Calculated properties

amorphous mixed oxide of indium, gallium and zinc in the atomic proportions 5:1:6, 12 O atoms (those within 4 Å of the defect) at an O vacancy holding one H (charge +1; as H on metal; the missing O was bonded to 2 In and 2 Zn; nearest metals In at 1.8 Å, In at 2.1 Å, Zn at 2.4 Å, Zn at 2.7 Å and Zn at 2.9 Å) by r2SCAN (remark: not checked against measurements; a learned potential made the glass; includes a lasting rearrangement of the glass; without the cell's charged background, about 0.2 eV higher per unit of positive charge) => mean O 1s binding energy shift in the initial-state approximation, relative to the same atoms without the defect 0.12 eV